Calculated properties

r2SCAN run on δ′-Ti2N (I4_1/amd, #141), (101) facet finished: E_surf = 2.6 J m-2
r2SCAN run on TiFe6Ge6 (P6/mmm), (0001) surface finished: E_surf = 1.3 J m-2